Simulation summary

PdAgPb₄ (I422, #97); r2SCAN; net spin moment 0.0 μB per atom
W₂O₃N₂ (P2/c, #13); r2SCAN; net spin moment 0.0 μB per atom
orthorhombic germanium(II) selenide; r²SCAN+D4; net spin moment 0.0 μB per atom
scheelite yttrium orthoniobate; r2SCAN; net spin moment 0.0 μB per atom
Ba₃O₂(CN₂) (P-3m1, #164); HSE06+D3; net spin moment 0.0 μB per atom
CaTiB₄ (P6/mmm, #191); PBE; net spin moment 0.0 μB per atom
LiMoSe₂ (P-1, #2); r2SCAN; net spin moment 0.0 μB per atom
Ta₂ReB₂ (P4/mbm, #127); r2SCAN; net spin moment 0.0 μB per atom
BaMg₂CoH₈ (P-3m1, #164); r²SCAN+rVV10; net spin moment 0.0 μB per atom
SrMg₂MoN₄ (I-42m, #121); r2SCAN; net spin moment 0.0 μB per atom
BaGa2Se2S2 (Cccm); r2SCAN; net spin moment 0.0 μB per atom
LuAuS2 (R-3m); r²SCAN+rVV10; net spin moment 0.0 μB per atom
MnZnGaGe₂ (Cmme, #67); r2SCAN; net spin moment 0.0 μB per atom
ordered PdHg₀.₅Zn₀.₅ (P4/mmm, #123); PBEsol; net spin moment 0.0 μB per atom
MgPd3PbSe2 (R-3m); r2SCAN; net spin moment 0.0 μB per atom
SiOF₂ (Pnma, #62); r²SCAN+rVV10; net spin moment 0.0 μB per atom